Mg2Sc6C (space group #225), B on the C site, sublattice concentration 1/4; r2SCAN; substitution energy 1.2 eV
ZrNi6Si4 (space group #187), Al on the Si site (6-fold site), sublattice concentration 1/12; r2SCAN; substitution energy 0.3 eV
Mo2CoNiSi2 (space group #160), Zn on the Si site (4-fold site), sublattice concentration 1/8; vdW-DF2 (remark: doubtful: it includes the strain energy of another functional's geometry); substitution energy 0.1 eV
LaW2Si2C (space group P4/mmm), Al substituting for Si, 1 in 8; PET-OMat-S (machine-learned potential); substitution energy 0.4 eV
Sc3HfC2Sb2 (space group #156), Zr on the Sc site (site 2 of 3), sublattice concentration 1/12; PET-OMat-S (machine-learned potential); substitution energy -0.1 eV
MgCd5S2Se4 (space group #146), Zn on the Cd site (next to 1 S and 3 Se), sublattice concentration 1/10; PET-OMat-S (machine-learned potential); substitution energy -0.2 eV
GdNiO3 (space group Pnma), N substituting for O (4-fold site), 1 in 24; PBEsol; substitution energy 3.8 eV
AuCu3 (space group #194), Ag on the Cu site, sublattice concentration 1/18; r2SCAN+SOC (remark: doubtful: it includes the strain energy of another functional's geometry); substitution energy 0.4 eV
LaZnC (space group #12), Ni on the Zn site, sublattice concentration 1/8; r2SCAN+rVV10; substitution energy 0.4 eV
L10 NiPt (space group P4/mmm), Nb substituting for Ni, 1 in 16; r2SCAN (remark: doubtful: it includes the strain energy of another functional's geometry); substitution energy -1.9 eV
Y3BiO3 (space group #2), P on the O site (site 3 of 3), sublattice concentration 1/12; r2SCAN; substitution energy 4.0 eV
Sn3PtS6Se2 (space group #156), P on the Se site (next to 3 Pt), sublattice concentration 1/6; PET-OMat-S+D3(BJ) (machine-learned potential); substitution energy 0.7 eV
Zn3Se2Te (space group #44), Sb on the Se site, sublattice concentration 1/10; PET-OMAD-S (machine-learned potential); substitution energy 2.0 eV
SnSi11 (space group Pm), As substituting for Si (site 6 of 11), 1 in 22; LDA (remark: doubtful: it includes the strain energy of another functional's geometry); substitution energy 0.3 eV
MoIr7 (space group #225), Co on the Ir site (next to 12 Ir), sublattice concentration 1/28; r2SCAN; substitution energy 0.1 eV
galena (PbS) (space group #225), Ag on the Pb site, sublattice concentration 1/16; rMS-RPBEl (remark: doubtful: it includes the strain energy of another functional's geometry); substitution energy 1.5 eV
Mg2C3 (space group Pnnm), Au substituting for Mg, 1 in 12; HSE06 (remark: doubtful: it includes the strain energy of another functional's geometry); substitution energy 3.7 eV
YPtAuIn (space group #216), Ni on the Au site, sublattice concentration 1/8; PET-OMat-S (machine-learned potential); substitution energy 0.7 eV
YFe2Ge2 (space group I4/mmm), Ru substituting for Fe, 1 in 10; PBEsol (remark: doubtful); substitution energy -0.2 eV
ZrRh3Zn2 (space group #164), Nb on the Zr site, sublattice concentration 1/6; r2SCAN+SOC (remark: doubtful: it includes the strain energy of another functional's geometry); substitution energy 0.8 eV
Cu4NiSi2S7 (space group #1), Ga on the Si site, sublattice concentration 1/4; PBEsol; substitution energy 0.0 eV
PdCu3N (space group Pm-3m), P substituting for N, 1 in 7; PET-OMAD-S (machine-learned potential); substitution energy -0.1 eV
RuO2 (space group Pa-3), As substituting for Ru, 1 in 8; r2SCAN; substitution energy 1.2 eV
Ga6Al2As7Sb (space group Pmm2), Se substituting for As (site 3 of 4), 1 in 14; r2SCAN; substitution energy 0.7 eV
MgCr2O4 (space group I41/amd), Pt substituting for Cr, 1 in 8; revTPSS (remark: doubtful: it includes the strain energy of another functional's geometry); substitution energy 5.7 eV
TiPdSi (space group #62), Ag on the Pd site, sublattice concentration 1/8; HSE06 (remark: doubtful: it includes the strain energy of another functional's geometry); substitution energy 2.2 eV
MgAl2Se4 (space group #121), Sb on the Se site, sublattice concentration 1/20; PBEsol; substitution energy 2.4 eV
Mg2ScNbO6 (space group #146), Ru on the Nb site, sublattice concentration 1/4; r2SCAN; substitution energy 6.7 eV
WMoS3Se (space group #187), vanadium on the W site (site 2 of 2), sublattice concentration 1/6; HSE06+D3(BJ) (remark: doubtful: it includes the strain energy of another functional's geometry); substitution energy -0.1 eV
Fe2Co5Ge (space group #55), Si on the Ge site, sublattice concentration 1/4; HSE06 (remark: doubtful: the cell isn't fully relaxed); substitution energy -0.6 eV
Ag2SiS3 (space group #14), Se on the S site (site 3 of 3), sublattice concentration 1/12; PBEsol; substitution energy 0.3 eV
B6C (space group #166), As on the C site, sublattice concentration 1/8; LDA (remark: doubtful: it includes the strain energy of another functional's geometry); substitution energy -0.2 eV